Calculated properties

Compound & Space group & Functional & Volume [Å³ per atom] \\
\hline
SrScAgS3 & Cmcm & MACE-MPA-0+D3(BJ) (machine-learned potential) & 20.6 \\